Calculated properties

1. tetragonal WRu3Si2 [P4/mmm]: r2SCAN+SOC (remark: doubtful: it includes the strain energy of another functional's geometry) formation energy -0.46 eV/atom
2. rhombohedral ordered Sr0.5Ca0.5F [R-3m], (10-10) surface, thickness t = 11.8 Å: DFT (PBEsol) surface energy 0.56 J/m2